DFT results

Compound & Space group & System & Method & Remark & Ballistic conductance at E − EF = -0.2 eV [G₀] & Ballistic conductance at E − EF = -0.1 eV [G₀] & Ballistic conductance at E − EF = +0.1 eV [G₀] & Ballistic conductance at E − EF = +0.2 eV [G₀] \\
\hline
tantalum disilicide (TaSi2) & P6222, #180 & free-standing [10-10] NW (diameter 0.45 nm), 9 atoms/cell, cell formula Ta3Si6, 300 K, I ∥ wire axis & PBEsol on rescaled r2SCAN geometries & not checked against measurements; partly reconstructed from the ideal cut & 2.00 & 2.00 & 2.07 & 1.35 \\
triniobium aluminide (Nb3Al) & Pm-3n, #223 & free-standing [111] NW (diameter 0.77 nm), 24 atoms/cell, cell formula Al6Nb18, 300 K, I ∥ wire axis & RPBE on rescaled r2SCAN geometries & not checked against measurements; functionals differ widely on its moments & 5.19 & 5.57 & 2.75 & 1.75 \\